Q: What does r2SCAN give for tetragonal NbNi4 in I4/m?
A: The mean atomic volume is 12 Å3/atom.

Q: What does HSE06 give for La11LuGa20O48 in F222?
A: The mean atomic volume is 13 Å3/atom.

Task: estimate the r2SCANh result for Mg16Ga8SbP7N32 in Cm.
Answer: mean atomic volume 11 Å3/atom

Q: What does r2SCAN+U give for trigonal Zn2V3O8 in P31c?
A: The mean atomic volume is 11 Å3/atom.

Q: What does r2SCAN give for hexagonal Er5NiPb3 in P63/mcm?
A: The mean atomic volume is 26 Å3/atom.

Q: What does r2SCAN give for triclinic Ag5Se3 in P-1?
A: The mean atomic volume is 22 Å3/atom.

Task: estimate the r2SCAN result for tetragonal MgHf2Ni9 in P4/mmm.
Answer: mean atomic volume 12 Å3/atom

Q: What does r2SCAN give for tetragonal HfIr2 in I41/amd?
A: The mean atomic volume is 16 Å3/atom.

Task: estimate the r2SCAN result for rhombohedral Cu3Pt3S8 in R-3m.
Answer: mean atomic volume 18 Å3/atom

Q: What does r2SCAN give for rhombohedral Mn3WSe6 in R3?
A: The mean atomic volume is 22 Å3/atom.

Q: What does HSE06 give for tetragonal Mg2Cd3Se5 in I-4m2?
A: The mean atomic volume is 28 Å3/atom.

Task: estimate the HSE06 result for monoclinic Cu4GeS4 in P21/c.
Answer: mean atomic volume 18 Å3/atom